DFT-PBEsol predicts that a neutral C interstitial in smithsonite (ZnCO<sub>3</sub>) (relative to the pure elements, supercell of 40 atoms) has a formation energy of 4.85 eV.
WC predicts that an In substitutional on Sn in NbSnS<sub>2</sub> (space group P6<sub>3</sub>/mmc) (on 1 of 8 sublattice sites) has an average DOS within approximately ±0.4 eV of the Fermi level of 0.380 states/eV per atom.
DFT-PBEsol gives ordered Na<sub>0.75</sub>Li<sub>0.25</sub>S (space group P-6m2) a unit cell dimension a of 4.316 angstrom, a unit-cell parameter c of 10.15 angstrom, a calculated density of 2.070 g/cc, a mean distance to the closest neighbouring atom of 2.477 angstrom and a min. internuclear distance of 2.141 angstrom.
PET-OMAD-S (machine-learned potential) predicts that the (100) surface of ThCr2Si2-type BaPd<sub>2</sub>As<sub>2</sub> (t<sub>film</sub> = 4.5 Å) has an E<sub>surf</sub> of 0.64 J m⁻².